DFT results

compound	space group	method	energy difference ΔE with respect to the I-43m phase [meV per atom]
Cl	No. 64	r2SCAN+D3(BJ)	-116.5